1. wurtzite-type beryllium oxide (10−10) covered by rhodium (001): r2SCAN+rVV10 (remark: this method failed a lab check: a work of adhesion's change between two substrates) work of separation (WoS) 1.05 J/m^2, interfacial work of adhesion (bounded above by 2γ of the metal) 1.05 J/m^2, contact angle 131 degrees
2. YMg (100) (Pm-3m)/antimony telluride (0001) (R-3m) stack, coincidence cell 2: r2SCAN+rVV10 shortest film–substrate distance 2.86 Å, interface dipole -1.51 eV
3. VTc (110) (Pm-3m)/titanium disulfide (0001) (P-3m1) stack: r2SCAN+rVV10 (remark: this method failed a lab check: work of separation) work of interfacial separation 2.51 J/m^2
4. R-3c Ti2O3(0001) on F-43m ZnTe(111)A, fit 2: r2SCAN+rVV10 with HSE06 band edges (remark: this method failed a lab check: a barrier's change between two metals on one substrate) φBn 0.594 eV, φBp 1.44 eV
5. carbon (100) (Fd-3m)/potassium hexachlorostannate (100) (Fm-3m), coincidence cell 2: r2SCAN+rVV10 with HSE06 band edges valence band lineup (film measured from the substrate) 0.829 eV, conduction band lineup (film measured from the substrate) 2.44 eV
6. P21/c LaTaO4(100) on I-42d CuInSe2(110): r2SCAN+rVV10 work of interfacial separation 0.715 J/m^2, shortest film–substrate distance 2.16 Å, interface dipole -1.04 eV
7. Si2CN4 (100) (Aea2) contacted by chromium aluminum carbide (0001) (P63/mmc): r2SCAN+rVV10 with HSE06 band edges (remark: this method failed a lab check: a barrier's change between two metals on one substrate) φBn 2.92 eV, φBp 2.85 eV
8. monolayer indium monoselenide/chromium (110): r2SCAN+rVV10 (remark: the sheet didn't stay whole) unrelaxed work of adhesion 3.92 J/m^2, sheet-to-surface distance 1.94 Å, work function Φ of the contact 5.04 eV, E_vac(with sheet) − E_vac(without sheet) 0.0678 eV
9. Fm-3m Ir(100) on C2/m AlNbO4(20-1): r2SCAN+rVV10 (remark: this method failed a lab check: work of separation) work of interfacial separation 0.993 J/m^2
10. lead titanate (100) (Pm-3m)/lanthanum oxide (0001) (P-3m1) stack: r2SCAN+rVV10 work of interfacial separation 1.51 J/m^2, shortest film–substrate distance 1.91 Å, interface dipole 0.563 eV
11. sodium chloride (100) (Fm-3m)/silver tetrafluoroaurate (100) (I4/mcm): r2SCAN+rVV10 with HSE06 band edges valence band lineup (film measured from the substrate) -0.235 eV, conduction band lineup (film measured from the substrate) 4.15 eV
12. thortveitite-type scandium disilicate (110) covered by bismuth (0001): r2SCAN+rVV10 separation between the metal and substrate slabs 2.92 Å
13. P63/mmc Sr(10-10) on F-43m CdS(111)A: r2SCAN+rVV10 with HSE06 band edges (remark: this method failed a lab check: a barrier's change between two metals on one substrate) φBn 0.429 eV, φBp 1.68 eV
14. Im-3m Li(110) on Pnma Sr3GeO(100): r2SCAN+rVV10 (remark: this method failed a lab check: work of separation) work of interfacial separation 0.787 J/m^2
15. Ga3AlP4 (space group I-42m): r2SCAN+rVV10 bulk modulus B0 91 GPa
16. titanium trialuminide/hafnium oxide interface: DFT (r2SCAN) (remark: a learned potential made the glass; this method failed a lab check: effective work function on HfO₂) effective workfunction Φ_eff 3.50 eV
17. copper monotelluride (001) (Pmmn)/CaGeN2 (001) (I-42d) stack: r2SCAN+rVV10 shortest film–substrate distance 2.05 Å, interface dipole 0.951 eV
18. barium selenide (100) (Fm-3m)/AlGaAs2 (112) (P-4m2) [zincblende (110)]: r2SCAN+rVV10 with HSE06 band edges valence band lineup (film measured from the substrate) -0.946 eV, conduction band lineup (film measured from the substrate) -0.0283 eV
19. calcium metaborate (101) (Pbcn)/tellurium trioxide (11-20) (R-3c) stack: r2SCAN+rVV10 work of interfacial separation 1.05 J/m^2, shortest film–substrate distance 1.63 Å, interface dipole -1.12 eV
20. Pm-3m Ca3PN(100) on I4/mmm Na2HgO2(001), fit 2: r2SCAN+rVV10 with HSE06 band edges valence band lineup (film measured from the substrate) 2.55 eV, conduction band lineup (film measured from the substrate) 1.38 eV
21. InAs0.375P0.625–Zn0.3125Mg0.6875Se heterointerface, coherently strained to (110)-oriented InP: HSE06+SOC valence band lineup (first layer measured from the second layer) 1.32 eV, calculated Eg(first layer) 0.977 eV, calculated Eg(second layer) 2.97 eV
22. niobium pentoxide (100) (C2/c)/silica (10-10) (P3221): r2SCAN+rVV10 with HSE06 band edges valence band lineup (film measured from the substrate) 1.07 eV, conduction band lineup (film measured from the substrate) -2.68 eV
23. Fm-3m Pt(111) on I4/mcm Cr5B3(112), fit 3: r2SCAN+rVV10 work of interfacial separation 5.42 J/m^2, shortest film–substrate distance 2.09 Å, contact potential Vc 0.798 eV
24. dimolybdenum carbide (010) (Pbcn)/Cs2PtC2 (11-20) (P-3m1) stack: r2SCAN+rVV10 (remark: this method failed a lab check: work of separation) work of interfacial separation 1.29 J/m^2
25. 4H-SiC covered by MgO0.61N0.26: dielectric-dependent PBE0 (remark: a learned potential made the glass) calculated gate dielectric bandgap 3.25 eV
26. PrSF (001) (P4/nmm)/germanium (100) (Fd-3m) stack: r2SCAN+rVV10 shortest film–substrate distance 2.49 Å, interface dipole -0.214 eV
27. iridium oxide (110) (P42/mnm)/lutetium pyrosilicate (110) (C2/m) stack: r2SCAN+rVV10 (remark: this method failed a lab check: work of separation) work of interfacial separation 1.32 J/m^2
28. calcium sulfate (001) (Cmcm)/silicon (110) (Fd-3m) stack, coincidence cell 2: r2SCAN+rVV10 work of interfacial separation 0.241 J/m^2, shortest film–substrate distance 1.85 Å, interface dipole -0.866 eV
29. ruthenium aluminide (110) (Pm-3m)/tetraindium tritelluride (010) (Pnnm) stack, coincidence cell 2: r2SCAN+rVV10 (remark: this method failed a lab check: work of separation) work of interfacial separation 1.56 J/m^2
30. silica (01-11) (P3221) contacted by platinum (111) (Fm-3m): r2SCAN+rVV10 with HSE06 band edges (remark: this method failed a lab check: a barrier's change between two metals on one substrate) φBn 4.39 eV, φBp 3.47 eV [experiment: Pt on SiO2 (amorphous): Schottky barrier for electrons 4.5 eV (film, metal-SiO2-Si(100) tunnel diodes, oxide 2-4 nm, mean value, C-V curves)]
31. YThN2 (space group P4/mmm): DFT (r2SCAN) net spin moment 0.00 μ_B/atom
32. Ag3Sn (100) (Pmmn)/zinc gallate (111) (Fd-3m) stack: r2SCAN+rVV10 shortest film–substrate distance 2.17 Å, interface dipole 1.05 eV